Computed values

Calculations on NaYSSe (112̄0) (R3m, No. 160) (thickness t = 6.0 Å) with vdW-DF3-opt2 yield an ionization potential of 4.8 eV.
Calculations on Zr₂BiO₂ (101) (I4/mmm, No. 139) (thickness t = 7.1 Å) with DFT (PBEsol) yield an ionization potential of 2.5 eV.